formula; system; functional; remark; result
gas-phase reaction ZrCl3(OMe) → ZrCl3 + OMe; -; a collision-limit estimate on r²SCAN-D4//PBE0-D3(BJ); not checked against measurements; "log10 of the upper-bound first-order rate constant (s⁻¹) in the high-pressure limit at 200 °C -32.9; log10 of the upper-bound first-order rate constant (s⁻¹) in the high-pressure limit at 300 °C -23.9; log10 of the upper-bound first-order rate constant (s⁻¹) in the high-pressure limit at 400 °C -17.6"
Re(0001) with a terrace F coverage of 8.6 nm⁻²; etch step *ReF3 + *F → ReF4(g) (the Re is an adatom, and takes F from the terrace), 1.05 nm² surface cell; r²SCAN+rVV10; -; zero-point correction to the activation barrier -0.02 eV
non-crystalline In-Ga oxide of metal composition In:Ga = 1:5; "O atom (bonded to 1 In and 2 Ga; 3.37 Å from the defect) at an O vacancy (charge +2; the missing O was bonded to 4 Ga; nearest metals Ga at 2.2 Å, Ga at 2.2 Å, Ga at 2.5 Å, Ga at 2.7 Å and Ga at 3.5 Å)"; HSE06 on r²SCAN geometries; "such values missed their lab check; a learned potential made the glass"; C_Q (e²qQ/h) of ¹⁷O 7.19 MHz
ZnO (wurtzite), Mg content 16.7% of cation sites; (0001) film, in-plane biaxial strain +3%, a single quasi-random Zn40Mg8O48 configuration; r²SCAN+rVV10; not checked against measurements; k_t² 24.8 %
gaseous 1-isopropylcyclopentadiene (iPrCpH); C atom (bonded to 3 C), isolated molecule; r²SCAN on r²SCAN+rVV10 geometries; -; "ground-state Bader charge of C -0.12 e; QTAIM charge of C in the presence of the core hole, including the hole's charge -1.17 e"
the gas-phase ligand exchange MoOCl3 + SiH3N(CH3)2 → MoO(N(CH3)2)Cl2 + SiH3Cl; -; r²SCAN-D4//ωB97X-D3(BJ); not checked against measurements; enthalpy of reaction at 298 K -45.3 kJ mol⁻¹
β-Si3N4(0001) with 6.0 OH and 6.0 NH per nm²; ordered monolayer of the silanetriol C6H8O3Si (O-H* + R-Si(OH)3 → O-Si(OH)2R* + H2O, R = phenyl), 2 molecules per nm², 1 per cell; rev-vdW-DF2; "this kind of calculation missed its lab check; the silanes aren't cross-linked"; height of the monolayer's topmost atom above that of the uncoated surface, excluding hydrogen atoms 4.0 Å
gas-phase dissociative ionization e⁻ + InCp → In⁺ + Cp + 2 e⁻; -; r²SCAN-D4//ωB97X-D3(BJ); not checked against measurements; 0 K thermochemical threshold energy 9.03 eV
isolated Co adatom on Ru(0001) under 3% biaxial compressive strain; -; transition-state theory on r²SCAN+rVV10; not checked against measurements; "Γ_hop per path in the easiest direction at 25 °C 7.3e+09 s⁻¹; Γ_hop per path in the easiest direction at 100 °C 2.3e+10 s⁻¹; Γ_hop per path in the easiest direction at 250 °C 8.8e+10 s⁻¹"
gaseous Ni(CH3O)(acac); acac: acetylacetonate; ωB97X-D3(BJ); -; dipole moment μ 3.73 D
Me3Al on the unpassivated Rh(111) surface; molecularly adsorbed at 1.01 per nm²; r²SCAN+rVV10; -; "min. d(Al–Rh), adsorbate Al to surface Rh 2.46 Å; min. d(C–Rh), adsorbate C to surface Rh 2.15 Å; largest Δr(Al–C) upon adsorption 0.345 Å; largest Δr(C–H) upon adsorption 0.010 Å"
fluorine incorporated in place of oxygen in an amorphous Ga-Zn-O network (Ga-to-Zn ratio of 1 to 2); for EF at the conduction band minimum and ½F2 and ½O2 reservoirs, at the oxygen site formerly bound to gallium at 1.83 and 1.85 Å and zinc at 1.99 Å; r²SCAN; "a learned potential made the glass; not checked against measurements; one site in one model"; "defect formation energy E^f[X^q] for q = +1 -0.26 eV; defect formation energy E^f[X^q] for q = -1 1.08 eV"